DFT results

| compound | space group | method | position of the strongest Raman peak [cm⁻¹] | area percentage of the strongest Raman peak | Raman scattering efficiency of the most intense mode [×10⁻⁹ per cm per sr] | summed Raman efficiency ΣS_i (all peaks) [×10⁻⁹ per cm per sr] | mean optical dielectric constant |
|---|---|---|---|---|---|---|---|
| Sr3GeS4 | Pmn21 | r2SCAN+rVV10 and r2SCAN | 271 | 21 | 700 | 3300 | 5.21 |
| BaAu2SnS4 (barium gold tin sulfide) | C2221 | r2SCAN+rVV10 and r2SCAN | 297 | 44 | 9700 | 22000 | 6.86 |
| Ba2YAlS5 (barium yttrium aluminum sulfide) | Cmc21 | r2SCAN+rVV10 and r2SCAN | 305 | 19 | 120 | 650 | 4.85 |
| Mg2SnGeN4 | Pmn21 | r2SCAN meta-GGA | 592 | 20 | 180 | 910 | 5.12 |